Calculated properties

Formula & Space group & System & Functional & Result \\
\hline
Ti5Nb4Ir & P4/mmm & - & r²SCAN-L & average volume per atom 16.9 Å^3/atom \\
monoclinic C$_{8}$H$_{18}$N$_{2}$O$_{4}$ & C2/m, No. 12 & under an applied pressure of 6 GPa & rVV10 & theoretical band gap 4.44 eV \\